First-principles data

| formula | system | theory | remark | initial-state O 1s core-level binding energy shift relative to the O average in the defect-free film [eV] | initial-state oxygen 1s core-electron binding energy minus that of the same atom without the defect [eV] |
|---|---|---|---|---|---|
| amorphous In-Zn-O with In:Zn = 1:1 | O atom (neighbours In at 2.02 Å (which has 5 O), In at 2.05 Å (5 O), Zn at 2.09 Å (5 O), Zn at 2.33 Å (5 O); 2.54 Å from the defect) at an O vacancy (charge +2; the missing O was bonded to 3 In and 1 Zn; nearest metals Zn at 1.8 Å, In at 2.5 Å, In at 2.7 Å, In at 2.7 Å and Zn at 3.0 Å) | r2SCAN | not checked against measurements; a learned potential made the glass; includes a lasting rearrangement of the glass; without the cell's charged background, about 0.2 eV higher per unit of positive charge; with the core hole its sign may differ | -0.54 | -0.63 |
| amorphous In-Ga-O with In:Ga = 1:5 | O atom (bonded to 2 Ga; 1.76 Å from the defect) at interstitial H (charge +1; as a hydroxyl; nearest metals Ga at 2.5 Å, Ga at 2.6 Å, In at 2.7 Å, Ga at 3.2 Å and Ga at 3.4 Å) | r2SCAN | not checked against measurements; a learned potential made the glass; includes a lasting rearrangement of the glass; without the cell's charged background, about 0.2 eV higher per unit of positive charge; with the core hole its sign may differ | -0.74 | 0.29 |
| amorphous In-Ga-O with In:Ga = 2:1 | O atom (bonded to 2 In and 1 Ga; 3.01 Å from the defect) at interstitial H (charge -1; as H on metal; nearest metals In at 1.9 Å, In at 1.9 Å, Ga at 2.6 Å, In at 3.2 Å and Ga at 3.3 Å) | r2SCAN | not checked against measurements; a learned potential made the glass; usually not the lowest form at this charge; includes a lasting rearrangement of the glass; without the cell's charged background, about 0.2 eV higher per unit of positive charge; with the core hole its sign may differ | -0.40 | -0.14 |
| a-InGaZnO (In:Ga:Zn = 4:1:1) | O atom (bonded to 1 In, 1 Ga and 1 Zn; to 2 In and 1 Ga without the defect; 4.00 Å from the defect) at an O vacancy with one H 3.6 Å away (charge -1; as H on metal; the missing O was bonded to 2 In, 1 Ga and 1 Zn; the metals nearest to the vacant site are Zn at 1.8 Å, In at 1.8 Å, Zn at 2.5 Å, In at 2.7 Å and In at 3.5 Å) | r2SCAN | not checked against measurements; a learned potential made the glass; it may ionize in a larger cell; metals trap two of the electrons, and in HSE06 such forms are almost never as stable as charge +1; without the cell's charged background, about 0.2 eV higher per unit of positive charge; with the core hole its sign may differ | 0.07 | -0.11 |